First-principles data

1. IGZO (#160), (0001) plane strained biaxially by -2%: PBEsol+D3(BJ) theoretical band gap 1.19 eV [experiment: unstrained InGaZnO4 (R-3m): band gap = 3.5 eV (single crystal)]